crystal & symmetry & system & method & remark & result \\
\hline
Mo1 S4 W1 & P-6m2, #187 & uniaxial [0001] strain of +1% & GFN1-xTB (tight binding) & doubtful: it relaxed to a cell whose proportions differ from the given one's by over 8% & elastic strain energy 0.423 meV per atom; uniaxial stress (+ tensile, − compressive) 0.759 GPa \\
Co7 Fe2 Ni1 & P3m1, #156 & - & MEAM (force field) & - & C44 74.96 GPa; polycrystalline Poisson's ratio ν (Hill average) 0.321; polycrystalline longitudinal sound velocity 6.029 km/s; aggregate shear-wave velocity VS 3.097 km/s; Debye temperature from elastic wave velocities 461.8 K \\